{"formula": "ordered Mg0.25Zn0.75S0.5Te0.5", "sg": "R3m", "xc": "HSE06", "enthalpy of formation [eV atom⁻¹]": -0.78}